Calculated properties

gas-phase reaction SiBr3N(CH3)2 → CH3NCH2 + SiHBr3 by ωB97M-V//PBE0-D3(BJ) (remark: this method missed its lab check on main-group barriers) -> Eyring activation enthalpy at 298 K (single step) 309.3 kJ/mol
bare (111)-oriented copper surface, Cl atom (bonded to 3 Cu of the surface; one of 2 alike) of reacted GaCl3 (split into ClGa (on Cu) and 2 × Cl (on Cu)), surface coverage 1.14 nm⁻² by r²SCAN+rVV10 (remark: other products may be lower) -> closest Cl–Cu contact distance to the surface 2.34 Å, largest Cl(adsorbate)–Cu(surface) bond distance 2.39 Å, height above the topmost non-hydrogen atom of the adsorbate-free surface 1.9 Å
glassy SrTiO3, reaction Ti-O + H2O → Ti-OH + H-O of one molecule with one Ti-O bond, lowest of all such bonds tested by rev-vdW-DF2 on r²SCAN+rVV10 geometries (remark: the same calculation in r2SCAN+rVV10 missed its lab check on reaction energies; a learned potential made the glass; the search is unsure in glasses with a metal; the attacked bond doesn't fully break) -> ΔE_rxn (vs. free molecule + empty glass, negative = favourable) -1.15 eV
amorphous InGaZnO_x (In/Ga/Zn molar ratio 3/1/2), O atom (bonded to 2 Ga and 2 Zn; 3.14 Å from the defect) at an O vacancy holding two H (charge +2; as one H on metal and a hydroxyl; the missing O was bonded to 2 In and 1 Ga; nearest metals In at 2.1 Å, In at 2.4 Å, Ga at 2.4 Å, Ga at 3.2 Å and Zn at 3.5 Å) by r2SCAN meta-GGA (remark: not checked against measurements; a learned potential made the glass; without the cell's charged background, about 0.2 eV higher per unit of positive charge; with the core hole its sign may differ) -> initial-state ΔBE(O 1s) vs. the O mean in the defect-free film 0.35 eV, initial-state O 1s core-level binding energy shift relative to the same atom in the defect-free structure -0.06 eV
t-phase ZrO2 (P42/nmc) with 6.25% Ba (cation-site basis) and 3.12% compensating O vacancies (O-site basis), on a (001) polar-phase template at 0% epitaxial strain, in its own energetically favored orientation, one Zr30Ba2O62 quasirandom configuration by r²SCAN+rVV10 (remark: the tetragonal cell is distorted, and is tetragonal only on average) -> density (ρ) 5.974 g/cm3, effective polar phonon wavenumber 248 cm-1
glassy Hf2Si2O5N2, reaction Si-N + H2O → Si-OH + H-N of one molecule with one Si-N bond, at one 1.78 Å bond picked for a low transition state and for a low product, with the attacked Si bonded to 3 O and 1 N, and the leaving N to 3 Si at angles of 116° and 120° to the bond, before the molecule comes by r²SCAN+rVV10 (remark: a learned potential made the glass) -> Bader effective charge of the Si being attacked 3.21 e, AIM charge on the departing nitrogen atom -2.30 e
HfO2 on Ge(001), Hf atom (bonded to 7 O at 2.06 to 2.23 Å; 5.6 Å into the amorphous HfO2 from the interface) in a stack by HSE06 hybrid DFT (remark: one small model of the interface) -> q_Hf (IAO, ground state) 1.59 e
gas-phase reaction CHICO → CHCO + I by ωB97M(2)//PBE0-D3(BJ) -> enthalpy change for the reaction at 298 K 233.5 kJ/mol
YPd2Si (Pnma, #62), r2SCAN-relaxed structure, c < b < a by r²SCAN + Boltzmann transport with a constant mean free path (remark: this method missed its lab check; the bands' parts of the mean Hall coefficient nearly cancel, so unequal scattering could change even its sign; so anisotropic that a polycrystal's value can lie far from the mean) -> ordinary low-field Hall coefficient RH for B ∥ a at 295 K (negative for electrons) -2.92 ×10⁻¹⁰ m³/C, ordinary Hall effect (OHE) coefficient in a weak b-axis magnetic field at 295 K (negative for electrons) 2.58 ×10⁻¹⁰ m³/C, low-field ordinary Hall coefficient RH at 295 K for B ∥ c -7.87 ×10⁻¹⁰ m³/C, ordinary RH at 295 K (low-field limit, directional average, negative if electron-like) -2.73 ×10⁻¹⁰ m³/C
amorphous In-Zn oxide (In:Zn = 5:1), In atom (neighbours O at 2.10, 2.13, 2.13, 2.18 and 2.19 Å; H at 2.12 Å; nearest metal Zn at 3.07 Å; 2.12 Å from the defect) at interstitial H (charge 0; as H on metal; nearest metals In at 2.0 Å, In at 2.1 Å, Zn at 3.1 Å, In at 3.2 Å and In at 3.5 Å) by r2SCAN meta-GGA (remark: a learned potential made the glass; the structure isn't a minimum in HSE06; this method's Ga and In couplings were 30 to 70% too small in two measured radicals; the isotropic part lacks core polarization; this form is never the stable one in HSE06) -> isotropic hyperfine interaction with the indium-115 nucleus -278 MHz, A_min(¹¹⁵In) (hyperfine principal value of smallest magnitude) -251 MHz, middle eigenvalue of the In-115 hyperfine matrix (ordered by magnitude) -287 MHz, largest-magnitude principal value of the ¹¹⁵In hyperfine tensor -295 MHz
the reaction Mo(CH2CHCHCH2)3(g) + 12 O2(g) → Mo(s) + 12 CO2(g) + 9 H2(g) by ωB97M(2) with measured sublimation enthalpies (remark: the same calculation in ωB97M-V missed its lab check) -> ΔrH(298 K) -51.46 eV
non-crystalline Ga2O3, Ga atom (with a share of the trapped electrons; neighbours O at 1.87, 1.89 and 1.96 Å; nearest metal Ga at 2.38 Å; 2.82 Å from the defect) at interstitial H (charge -1; as a hydroxyl; nearest metals Ga at 2.4 Å, Ga at 2.4 Å, Ga at 2.8 Å, Ga at 3.0 Å and Ga at 3.3 Å) by LAK ΔSCF on r²SCAN geometries (remark: not checked against measurements; a learned potential made the glass; metals trap two of the electrons, and in HSE06 such forms are almost never as stable as charge +1; includes a lasting rearrangement of the glass; without the cell's charged background, about 0.2 eV higher per unit of positive charge) -> Ga 2p binding energy relative to the average for gallium in the defect-free film -0.34 eV
interstitial O in amorphous In-Ga oxide (In:Ga = 1:5), at a site where it rests at charge 0 as a peroxide ion, with O bonded to Ga at 1.91 Å, Ga at 2.04 Å, and O bonded to Ga at 2.08 Å, Ga at 2.21 Å, Fermi level at the conduction band minimum, against ½O2 by DD-PBE0 (remark: a learned potential made the glass; not checked against measurements, and a related check on crystals missed; one site in one model; includes a lasting rearrangement of the glass) -> E_form, charge state 0 0.69 eV, E_form, charge state -2 -2.74 eV
sixth intermediate in the aqueous cleavage of the Si-N bond of SiH(NH2)2-NHSiH3 (a cluster model of hydrogen-rich nitride or polysilazane) by water (helped by H3PO4), 3 further explicit waters, etchant at 1 mol/L, associative path; at this point: adduct by B3LYP-D4/C-PCM -> Si-N bond distance (bond to the leaving group) 1.974 Å, Si-O bond length (entering group) 1.635 Å, bond angle between the newly attached and departing groups 85 °
h-boron nitride (P6_3/mmc, #194), W at an interstitial site (W_{i}) by r²SCAN+rVV10 with HSE06 band edges (remark: a lower state may be missing) -> minimum stable charge q_min 0.00 e
hydroxylated (0001) surface of α-Al2O3 with a bridging OH density of 15.3 nm⁻², C atom (in C2H6Al; bonded to 3 H and Al; C-Al 1.99 Å) of the adsorbed product of the step O-SiMe3* + Al2Me6 → O-Al2Me5* + SiMe4 (earlier: SiMe3(NMe2) binds at O-H and loses NMe2 as HNMe2), surface coverage 0.73 nm⁻² by r²SCAN ΔSCF on r²SCAN+rVV10 geometries (remark: not checked against measurements; the product may have lower forms) -> core-level C 1s binding-energy shift (relative to C bonded to 3 H and Al in gaseous Al2Me6) -1.54 eV, initial-state part of the C 1s shift (relative to C bonded to 3 H and Al in gaseous Al2Me6) -0.75 eV, final-state (screening) part of the C 1s shift (relative to C bonded to 3 H and Al in gaseous Al2Me6) -0.79 eV
tantalum (Im-3m, #229), freestanding 1.17-nm-thick (110)-oriented thin film, slab of 5 atomic layers, ordered Cl adlayer (6.5 atoms/nm²) on the top surface by r2SCAN meta-GGA (remark: this method missed its lab check on elements' work functions) -> average work function of the top and bottom surfaces 4.51 eV
Si–Si bond oxidation by H2O2 in water (Si(GeH3)(SiH3)(OH)-SiH3 cluster model of SiGe), 3 extra explicit H2O, [etchant] = 1 M, multistep oxidation pathway by PBE0-D3(BJ)/SMD//B3LYP-D4 (remark: this method missed its lab check) -> reactant-complex free energy at 25 °C, referenced to the free reactants 13.5 kJ/mol, Gibbs energy of the addition intermediate at 25 °C measured from the isolated reactants 73.1 kJ/mol, ΔG(isolated reactants → TS2) at 25 °C (Si-O formation, Si-Si and O-O cleavage and 2 H transfers in TS2) 91.1 kJ/mol, relative Gibbs energy of the post-reaction complex (25 °C, separated reactants as zero) -478.0 kJ/mol
zinc-blende gallium arsenide, As-site N neighboring an As vacancy (N_{As}–V_{As}), charge 0, spin 1/2, about C1 symmetry, nucleus: Ga with 4 As at 2.45 to 2.46 Å, 4.09 Å from the atom with the most spin by DD-PBE0 on HSE06 geometries (remark: this charge is never the stable one) -> Voronoi atomic spin population ρ 0.022 electrons
RuCpEt(CO)2 adsorbed on bare W(110), 0.88 intact molecules per nm² by rev-vdW-DF2 (remark: the same calculation in r2SCAN+rVV10 missed its lab check) -> adsorption energy E_ads (negative = exothermic) -3.96 eV
unimolecular decomposition SiClBrI2⁻ → Cl⁻ + SiBrI2 in vacuum by ωB97M-V//ωB97X-D3(BJ) (remark: not checked against measurements) -> reaction energy for dissociation at 0 K 2.42 eV
amorphous SiO2 with 4.1 OH per 100 Å² of surface, reaction O-[C3H9Si]* + SiH2(NEt2)2 → O-SiH2(NEt2)* + [C3H9Si]NEt2 (SiH2(NEt2)2 = bis(diethylamino)silane) at a full inhibitor layer of (dimethylamino)trimethylsilane (bound by SiMe3(NMe2) + H* → SiC3H9* + C2H7N; 2.8 per nm²), less one molecule per cell,, 10 Pa gas pressure, 1.45 nm² cell by transition-state theory on optB88-vdW//r²SCAN+rVV10 (remark: not checked against measurements; from a constrained structure, not a true saddle; one patch of a glass that a learned potential made; the slab has a lower form; with estimated vibrations) -> log10 k_fwd (k_fwd in s⁻¹, adsorbed reactant) at 250 °C -10.5
amorphous ternary oxide containing indium and gallium in a mole ratio of 3 to 1, O atom (bonded to 3 In at 2.07 to 2.12 Å), pristine structure from quench run 3 by HSE06 on r²SCAN geometries (remark: such values missed their lab check; a learned potential made the glass) -> ¹⁷O QCC (C_Q) 4.33 MHz
reactant adduct in the vapor-phase protolysis step BBr3 + HCOOH → BBr2OCHO + HBr, spin-zero state by r²SCAN-D4//ωB97X-D3(BJ) (remark: not checked against measurements) -> enthalpy at 298 K with respect to the infinitely separated reactants -46.6 kJ/mol